DFT results

DFT-PBEsol run on La2S2Te (I4/mmm, No. 139) finished: electron effective mass m* = 0.38 mₑ
WC run on tetragonal zirconium oxide finished: electron effective mass m* = 0.78 mₑ
DFT-PBEsol run on KBiSn2O6 (P4/mmm) finished: electron effective mass m* = 0.35 mₑ
DFT (LDA) run on Al4TeSe2S (P3m1, No. 156), uniaxial [1-100] strain of +1.6% finished: electron effective mass m* = 0.44 mₑ
DFT-PBE run on TiO2 (titanium(IV) oxide) (Fm-3m, No. 225), keeping the ZrO2 lattice finished: electron effective mass m* = 0.99 mₑ; vs experiment: unstrained TiO2 (anatase, I41/amd): electron mass 1 m_e (smallest effective mass, slightly oxygen-deficient)
DFT (r2SCAN) run on Zr-Pt-Ni-Sn compound Zr2PtNiSn2 (R3m, No. 160), uniaxial [1-100] strain of -1.5% (remark: doubtful) finished: electron effective mass m* = 0.92 mₑ
DFT-PBEsol run on BiSbO4 (bismuth antimonate) (Cmmm, No. 65), under biaxial strain of +0.8% in the (001) plane (remark: doubtful) finished: electron effective mass m* = 0.70 mₑ
DFT (r2SCAN) run on InAl5P2As4 (Pmm2, No. 25), under biaxial strain of +2.4% in the (010) plane, other dimensions fixed finished: electron effective mass m* = 0.32 mₑ
DFT (r2SCAN) run on strontium hafnium titanium oxide Sr2HfTiO6 (Amm2, No. 38) (remark: doubtful) finished: electron effective mass m* = 2.85 mₑ
PBE+D3(BJ) run on In8Te2Se3S3 (Pm), +1% biaxial strain in the (001) plane (remark: doubtful: the gap is so narrow that the bands may be inverted) finished: electron effective mass m* = 0.07 mₑ
LDA+U run on cadmium nickel chloride CdNiCl4 (C2/m, No. 12) (remark: doubtful) finished: electron effective mass m* = 2.59 mₑ
DFT (LDA) run on ordered Hg0.25Zn0.75Se (Cm, No. 8) finished: electron effective mass m* = 0.04 mₑ
DFT-PBEsol run on double perovskite Cs2AgAsCl6 (Fm-3m, No. 225) finished: electron effective mass m* = 0.33 mₑ
DFT-PBE run on cubic perovskite rubidium lead trichloride, P = 2 GPa finished: electron effective mass m* = 0.25 mₑ
MS2 run on NaLaO2 (R-3m) finished: electron effective mass m* = 1.27 mₑ
DFT-PBE run on gallium aluminum arsenide Ga2AlAs3 (Imm2, No. 44) finished: electron effective mass m* = 0.04 mₑ